Computed values

formula  space group  system  functional  cell volume per atom [Å^3/atom]
Sc4BS3  Cmmm, no. 65  -  TM  17.0
RbCrS2  R3m  -  MACE-MPA-0 (machine-learned potential)  21.9
Zn2Si2Bi3Sb  C2, no. 5  -  GGA-PBEsol  29.3
InAlBP3  Cm  -  r²SCAN  18.7
CaCoS2O8  C2/m, no. 12  -  GGA-PBEsol  12.2
ordered Hf0.5Zr0.5S2  P2/m, no. 10  -3% [010] uniaxial strain  HSE06+D3  22.8
V4GaSnC2  P-6m2, no. 187  -  LDA  12.0
NiAg2In4  R-3m, no. 166  -  r²SCAN  21.7
BaHfSbP  Cm, no. 8  -  r²SCAN  28.4
NbOsP  F-43m, no. 216  -  r²SCAN  16.9
ordered In0.5Al0.5N  I-42d, no. 122  -1.5% [001] uniaxial strain  BEEF-vdW  13.1
K2CdSnS4  I-42m  -  PET-MAD-S 1.6 (machine-learned potential)  25.6
NaBaAgVSe4  I-4, no. 82  -  r2SCAN+rVV10  26.9
HfWNb2C4  Pmmm, no. 47  -  GGA-PBEsol  11.0
RuAl2  Fddd, no. 70  +1% isotropic strain within the (100) plane  rev-vdW-DF2  14.2
Ag3NiCu2Sn2  Amm2, no. 38  -  r²SCAN  16.2